Crystal  Space group  Functional  Remark  Energy of mixing from InTe and InSe in the I4/mcm structure [meV/atom]
In2TeSe  Ima2  rSCAN  doubtful: it includes the strain energy of another functional's geometry  10.17